{"formula": "AgCuAl₂S₄", "sg": "I-42m", "xc": "GGA-PBEsol", "hole mass (harmonic mean over directions) [m_e]": 0.542, "shear modulus (Hill average) [GPa]": 26.94, "Young's modulus (Hill average) [GPa]": 73.03, "elastic constant C11 [GPa]": 108.3, "elastic constant C12 [GPa]": 76.76}
{"formula": "CsYIn2I6", "sg": "R3", "xc": "r2SCAN+SOC", "hole mass (harmonic mean over directions) [m_e]": 0.680}
{"formula": "Na₂MnGeS₄", "sg": "I-4", "xc": "HSE", "hole mass (harmonic mean over directions) [m_e]": 2.019, "largest spin moment on one atom [μB]": 4.450}
{"formula": "Mg₃GeC₂N₆", "sg": "C2/m", "xc": "LDA", "hole mass (harmonic mean over directions) [m_e]": 1.045, "shear modulus (Hill average) [GPa]": 29.58, "Young's modulus (Hill average) [GPa]": 80.06, "highest zone-centre vibration of the computed cell [cm⁻¹]": 2090, "Poisson's ratio (Hill average)": 0.353, "longitudinal speed of sound in a polycrystal [km/s]": 6.456}
{"formula": "InGa₄Al₃As₈", "sg": "R3m", "xc": "GGA-PBEsol", "hole mass (harmonic mean over directions) [m_e]": 0.145, "shear modulus (Hill average) [GPa]": 38.77, "Young's modulus (Hill average) [GPa]": 97.74, "elastic constant C11 [GPa]": 126.4, "elastic constant C12 [GPa]": 41.91}
{"formula": "Rb₂PdF₂I₂", "sg": "Pmm2", "xc": "optB88-vdW", "remark": "doubtful", "hole mass (harmonic mean over directions) [m_e]": 1.236}
{"formula": "Ga₄P₂AsSb", "sg": "I-4", "xc": "LDA", "hole mass (harmonic mean over directions) [m_e]": 0.154}
{"formula": "PbB₂SO₂F₂", "sg": "Cm", "xc": "BEEF-vdW", "remark": "doubtful", "hole mass (harmonic mean over directions) [m_e]": 1.319}
{"formula": "CdHgZn3Se5", "sg": "R3m", "xc": "r2SCAN-L", "hole mass (harmonic mean over directions) [m_e]": 0.241}
{"formula": "Bi₄SSe₃Te₂", "sg": "R3m", "xc": "EV93", "hole mass (harmonic mean over directions) [m_e]": 0.546}
{"formula": "YAuO₂", "sg": "R-3m", "xc": "SCAN+rVV10", "remark": "doubtful", "hole mass (harmonic mean over directions) [m_e]": 0.526}
{"formula": "strontium hexafluoroplumbate(IV)", "sg": "P312", "xc": "MS0", "remark": "doubtful", "hole mass (harmonic mean over directions) [m_e]": 6.873}
{"formula": "Ga₂AlIn₂N₅", "sg": "R3m", "xc": "GGA-PBEsol", "hole mass (harmonic mean over directions) [m_e]": 0.272, "shear modulus (Hill average) [GPa]": 75.02, "Young's modulus (Hill average) [GPa]": 195.1, "elastic constant C11 [GPa]": 279.1, "elastic constant C12 [GPa]": 103.7}
{"formula": "Ga₄Se₃S₅", "sg": "P1", "xc": "r²SCAN", "hole mass (harmonic mean over directions) [m_e]": 1.274, "highest zone-centre vibration of the computed cell [cm⁻¹]": 405.8, "energy of mixing from GaSe2 and GaS2 in the P1 structure [meV/atom]": 1.233}
{"formula": "InGaAlP₃", "sg": "P3m1", "xc": "LDA", "hole mass (harmonic mean over directions) [m_e]": 0.222}
{"formula": "InAlTe₂", "sg": "I4/mcm", "xc": "r²SCAN", "hole mass (harmonic mean over directions) [m_e]": 0.354, "shear modulus (Hill average) [GPa]": 12.09, "Young's modulus (Hill average) [GPa]": 29.31, "Poisson's ratio (Hill average)": 0.212, "longitudinal speed of sound in a polycrystal [km/s]": 2.541}
{"formula": "Rb₂Pt", "sg": "Fm-3m", "xc": "TASK", "remark": "doubtful", "hole mass (harmonic mean over directions) [m_e]": 7.831}
{"formula": "Ga₃Al₅Sb₈", "sg": "R3m", "xc": "r²SCAN", "hole mass (harmonic mean over directions) [m_e]": 0.139}
{"formula": "TiSn₃C₄", "sg": "P3m1", "xc": "r²SCAN", "hole mass (harmonic mean over directions) [m_e]": 0.437}
{"formula": "Cd3BiClI2", "sg": "Pm", "xc": "EV93", "hole mass (harmonic mean over directions) [m_e]": 0.123}
{"formula": "Cs3PS3", "sg": "R3m", "xc": "BLYP", "remark": "doubtful: it relaxed to a cell whose proportions differ from the given one's by over 8%", "hole mass (harmonic mean over directions) [m_e]": 2.968, "elastic constant C11 [GPa]": 12.49, "elastic constant C12 [GPa]": 3.71, "elastic constant C13 [GPa]": 10.59, "elastic constant C33 [GPa]": 34.88}
{"formula": "Sc₂In₃N₅", "sg": "Imm2", "xc": "vdW-DF-cx", "hole mass (harmonic mean over directions) [m_e]": 0.697}
{"formula": "MgCdNb₂S₇", "sg": "C2", "xc": "MS1", "hole mass (harmonic mean over directions) [m_e]": 1.331}
{"formula": "ScSeH", "sg": "P-6m2", "xc": "MS2", "hole mass (harmonic mean over directions) [m_e]": 0.151}